Computed values

Experiment gives CdSe (P63mc) at ambient pressure an electron mass of 0.13 m_e (mean value). When wurtzite cadmium(II) selenide (P = 2 GPa) is calculated with LDA, the effective mass of electrons is 0.05 m_0.
We ran GLLB-SC on cubic boron monoarsenide (F$\bar{4}$3m) (biaxially strained by +1% in the (001) plane) and found that its effective mass of electrons is 0.30 m_0.
When GaAl$_2$N$_3$ (I4/mmm) is calculated with rev-vdW-DF2, the effective mass of electrons is 0.47 m_0.
When O3-lithium cobalt dioxide (-3% equibiaxial strain in (10$\bar{1}$0), other strain components zero) is calculated with WC, the effective mass of electrons is 1.51 m_0.
When cristobalite-type BPO4 (I-4) (at 3 GPa) is calculated with PW91, the effective mass of electrons is 0.58 m_0.
We ran SCAN on K$_2$Te (dipotassium telluride) (Fm$\bar{3}$m) (+1% strain applied along the [001] axis) and found that its effective mass of electrons is 0.31 m_0.
When rhombohedral sodium azide is calculated with LDA+SOC, the effective mass of electrons is 1.43 m_0.
When KRhO2 (R-3m) is calculated with PBE, the effective mass of electrons is 1.07 m_0.